Computed values

According to ωB97M-V//r2SCAN+rVV10, the ligand transfer F* + Zn(CH3)2 → CH3* + ZnF(CH3), which hands CH3 to a top Al atom (originally bonded to 2 O and 2 F) on amorphous Al2O3 film surface carrying 7.2 fluorine atoms per nm² (1.11 nm^2 surface supercell) (remark: r2SCAN+rVV10 missed its lab check on barriers; a more strongly bound state lies off this path; one patch of a glass that a learned potential made; the surface is metastable, as it has a lower form) has an overall barrier including desorption (largest rise from any state to a later one) of 1.72 eV.
At the ωB97M-V/SMD//B3LYP-D4 level, the first intermediate in the aqueous cleavage of the Si-Si bond of SiH(SiH3)(OH)-SiH3 (a cluster model of silicon) by F⁻ with NH4⁺ (3 further explicit waters, etchant at 1 mol/L, its parts already together, associative path; at this point: adduct) shows a Si–Si(leaving group) Wiberg bond index of 0.96, an IAO charge on the central Si atom of 0.69 e, a leaving-silicon IAO charge of 0.34 e and a Si–F Wiberg index for the newly created bond of 0.18.
According to hybrid DFT (HSE06), Pt at an interstitial site in Al3InP4 in P-43m (ordered alloy) (remark: a lower state may be missing; spin-orbit coupling matters here, and is left out; less sure for a partly filled d or f shell; the host's gap may be too narrow; this method missed its lab check) has a donor level (+1/0) above Ev of 0.63 eV and a donor level (+1/0) below Ec of 1.77 eV.
According to r2SCAN-D4//ωB97X-D3(BJ), the dissociative attachment of a free electron to BH2(NiPr2) (gas phase, products BH(NiPr2)⁻ and H) (remark: not checked against measurements) has a thermochemical threshold at 0 K of 4.42 eV.
According to transition-state theory with Eckart tunneling on ωB97M-V//ωB97X-D3(BJ), the gas-phase silylation MoO2(acac)2 + SiHCl3 → MoO2(SiCl3)(acac) + Hacac (Hacac: acetylacetone (enol), acac: acetylacetonate) (remark: not checked against measurements; a far lower saddle may exist; another path may be far faster) has a high-pressure-limit log₁₀(reaction efficiency per collision) at 100 °C of -33.9, a high-pressure-limit log₁₀(reaction efficiency per collision) at 200 °C of -28.2, a high-pressure-limit log₁₀(reaction efficiency per collision) at 300 °C of -24.4 and a high-pressure-limit log₁₀(reaction efficiency per collision) at 400 °C of -21.7.
At the r2SCAN+rVV10 + transition-state theory with a kT/h prefactor level, a threefold-coordinated Si atom (two Si neighbors, one O neighbor, one dangling bond) near the substrate interface in Si(001)/SiO2/HfO2 model 2 (0.5 Å into the Si from interface 1, the upper (001) face of Si against SiO2, total charge 0, reaction: Si• + NH3 → Si-NH2 + H) (remark: one path at one site in one model; the bonds that change differ from those named; the released atom ends up bonded, not free; not checked against measurements) shows a log10(k_rev/s⁻¹) with zero-point energy correction at 125 °C of -3.9 and a log10(k_rev/s⁻¹) with zero-point energy correction at 400 °C of 3.2.
At the ωB97M-V//ωB97X-D3(BJ) level, the gas-phase dissociation La(SiMe3)Cl2⁻ (rearranged) → La(SiMe3)Cl + Cl⁻ (remark: not checked against measurements) shows a 0 K dissociation energy of 3.19 eV.
At the r2SCAN-D4//ωB97X-D3(BJ) level, the oxidative addition reaction CuCl + HBr → CuHBrCl in the gas phase (remark: the same calculation in ωB97M-V missed its lab check on transition metals' reaction enthalpies; a species has a lower, rearranged form; a species is a high-lying triplet, not what would really form) shows a ΔH of reaction at 298 K of 96.4 kJ/mol.
At the LAK on r2SCAN geometries level, InSb (F-43m) with Si replacing 1.56% of the In atoms (2.3×10²⁰ cm⁻³) (periodic doping, neutral charge state, lattice vectors held at pristine r2SCAN+rVV10 values, SOC off) (remark: not checked against measurements) shows a doping-induced shift of the lowest level of the split conduction band edge of -0.103 eV, a spectral weight carried by the lowest level arising from the conduction-band-edge splitting of 89 %, a shift of the second-lowest split CBM level upon doping of 0.415 eV and a spectral weight carried by the second-lowest level arising from the conduction-band-edge splitting of 9 %.
According to HSE06 on r2SCAN geometries, silicon-doped GaAlAs2 (P-4m2) containing 6.8×10²⁰ cm⁻³ of substitutional Si_As (3.12% of that sublattice) (atomically ordered alloy, neutral dopants on a regular lattice, r2SCAN cell of the dopant-free crystal, SOC off) (remark: not checked against measurements) has a doping-induced shift of the lowest sublevel of the split valence band edge of 0.126 eV, a spectral weight of the lowest sublevel of the split valence band edge of 47 %, an energy of the second-lowest VBM-derived level in the doped crystal relative to the undoped VBM of 0.169 eV and a spectral weight of the second-lowest sublevel of the split valence band edge of 47 %.
At the PBEsol ΔSCF on r2SCAN+rVV10 geometries level, an O atom (in a molecule with no bond to the surface; bonded to C and Hf; O-C 1.39 Å, O-Hf 1.93 Å; one of 3 alike) of intact adsorbed Hf(OMe)4 on Ru(0001) with 1 ML of H in fcc sites (adsorbed at an areal density of 0.99/nm²) (remark: its lab check passed, but had no case like this; the hole is probably overscreened in this small cell) shows an O 1s core-level binding energy relative to EF (calibrated against one experimental peak) of 531.12 eV.
At the HSE06 ΔSCF on r2SCAN geometries level, a Ga atom (with a share of the trapped electrons; neighbours O at 1.88, 1.97, 2.08 and 2.08 Å; nearest metal Ga at 2.54 Å; 1.65 Å from the defect) at an O vacancy (charge 0; the missing O was bonded to 3 Ga; nearest metals Ga at 1.4 Å, Ga at 1.7 Å, Ga at 2.3 Å, Ga at 3.0 Å and Ga at 3.6 Å) in amorphous Ga2O3 (remark: not checked against measurements; a learned potential made the glass) shows a ΔEB(Ga 2p) with respect to the pristine-film Ga average of -0.54 eV.
According to binary-encounter-Bethe (BEB) theory on G0W0 levels//ωB97X-D3(BJ), gaseous SiF2(OEt) (name: ethoxodifluorosilicon) (remark: this method missed its lab check) has a maximum total EI cross section of 11.9 Å².
At the DFT (r2SCAN) level, a CuInP2S6-type monolayer of CuSbP2Se6 (relaxed from a polar start, dipole pointing up) (remark: not checked against measurements) shows an in-plane lattice parameter a of 6.560 Å, a distance between the top and bottom atomic planes of 3.58 Å, a perpendicular 2D polarization P⊥ (positive from bottom to top) of 2 pC/m and an electrostatic potential jump across the slab, top minus bottom vacuum of 0.226 V.
According to r2SCAN+rVV10, Gd_Hf–V_O pair at the 180° (100) DW in polar o-phase Hf0.5Zr0.5O2 (Pca2_1) (tetragonal pattern reversed, polar layers in register, cation planes ordered alternately along c, charge +1, pair at (0, 0, 0) and (0.25, -0.25, 0.25) (non-polar parent cell), 3-fold O site, 1 defect per 51 Å² of wall, wall migration in which O crosses the cation plane) (remark: not checked against measurements) has an energy barrier for moving the defect-free domain wall over the same wall area of 0.112 eV.
According to r2SCAN+rVV10, the band of the O-C stretch of CH3 bonded to O (one mode per cell) at the reacting site before the step OMe* → O* + CH3* (earlier: OMe is adsorbed alone) on adsorbate-free Rh(111) (supercell cross-section 1.0 nm²) (remark: not checked against measurements) has an infrared band strength per cell for out-of-plane polarisation of 57 km/mol.
According to hybrid DFT (HSE06), a Ti–C defect pair (Ti_Si–C_i) in 4H-CSi (4H polytype, charge +1, spin 1/2, on the quasi-cubic site of Si, about Cs symmetry, nucleus: Ti with 6 C at 1.98 to 2.59 Å, part of the defect, 2.31 Å from the atom with the most spin) (remark: transition-metal guests' couplings missed their lab check; this charge is never the stable one; much of the isotropic part may be the PAW potential's error; the orbital term is left out, and may be large) has a ⁴⁷Ti isotropic hyperfine coupling constant of 16.4 MHz.
According to RPBE//rev-vdW-DF2, the reaction Ru(acac)2* + H* → Ru(acac)* + Hacac* on Al/Ru-terminated RuAl(110) (Hacac: acetylacetone (enol), acac: acetylacetonate) (remark: this method puts whole depositions too far uphill) has a ΔE of reaction with adsorbates at infinite separation of 0.47 eV.
According to r2SCAN+rVV10, the reaction Hf-N + H2 → Hf-H + H-N of one molecule with one Hf-N bond in a-Hf2Si2O5N2 (avg. over 3 typical bond sites) (remark: this method missed its lab check on reaction energies; a learned potential made the glass; the search is unsure in glasses with a metal; at some sites the attacked bond doesn't fully break; the product is barely a minimum; at some sites the search may have missed a lower form; at some sites it includes a lasting rearrangement of the glass) has an energy change on reaction, starting from the free gas and the gas-free glass (negative when favoured) of 1.69 eV.
According to rev-vdW-DF2 on r2SCAN+rVV10 geometries, one B atom on suspended 1H-MoS2 monolayer with a closest-spaced top–bottom pair of S vacancies (at the TS for diffusion through the layer) (remark: bonds of the sheet break open) has a net magnetic moment of 1 Bohr magnetons.
At the TASK on r2SCAN geometries level, Zn2SnO4 (P4122) with a 6.25% Sb fraction on the Sn sublattice (7.7×10²⁰ cm⁻³) (periodic neutral impurities, r2SCAN lattice of the undoped host, spin-orbit coupling neglected) (remark: the same calculation in HSE06 missed its lab check) shows a calculated band gap change of the undoped host at the same electron concentration in a jellium background of -0.028 eV, an upward shift of the absorption onset energy (pristine host, same electron density, uniform neutralising background) of 0.858 eV, a m*_opt (undoped host + jellium, same electron concentration) of 0.414 m0 and an unscreened plasma energy Ep of the undoped host with an equal conduction-electron density on a uniform positive background of 1.60 eV.
According to RPBE ΔSCF on r2SCAN+rVV10 geometries, a surface Ni atom (bonded to 4 Si, and to Cl and W of the adsorbate; 0.3 Å above the adsorbate-free surface's top heavy atom) beside reacted WCl5 (split into Cl4W (on Ni and Si) and Cl (on Si)) on bare NiSi(010), in the setting Pnma, whose b is the shortest axis (coverage 0.89 per nm²) (remark: its lab check passed, but had no case like this; the thin slab distorts; the surface is metastable, as it has a lower form; its calibration, in a metal, may not carry over; other products may be lower) has a Ni 2p3/2 core-level binding energy relative to EF (calibrated against one experimental peak) of 852.98 eV.
At the RPBE ΔSCF on r2SCAN+rVV10 geometries level, a surface Mo atom (bonded to O and 10 Mo, and to O of the adsorbate; 1.1 Å below the adsorbate-free surface's top heavy atom) beside reacted dicobalt hexacarbonyl tert-butylacetylene (rearranged) on Mo(110)-(2×1)-O (θ = 1/2, 3-fold hollow sites) (adsorbed at an areal density of 0.55/nm²) (remark: its lab check passed, but had no case like this; other products may be lower) shows a Mo 3d5/2 core-level binding energy relative to EF (calibrated against one experimental peak) of 228.20 eV and a Mo 3d5/2 chemical shift referenced to the substrate's own Mo 3d5/2 line of 0.31 eV.
According to DFT (r2SCAN), Au in Fm-3m (under (111)[1-10] shear, all other stress components relaxed) has a relative change in shear-plane spacing at 1.4% shear strain of 0.0 %, a relative change in shear-plane spacing at 3.5% shear strain of 0.1 %, a relative change in shear-plane spacing at 5.2% shear strain of 0.3 %, a relative change in shear-plane spacing at 6.1% shear strain of 0.5 %, a relative change in shear-plane spacing at 7% shear strain of 0.6 % and a relative change in shear-plane spacing at 8.3% shear strain of 0.9 %.